Simulation summary

crystal  space group  case  method  volume per atom [Å³ per atom]
TaWMoN3  No. 146  -0.75% biaxial strain parallel to (0001)  DFT-r2SCAN  10.2
CoBr2  P-3m1  spins ferromagnetic  rev-vdW-DF2  23.7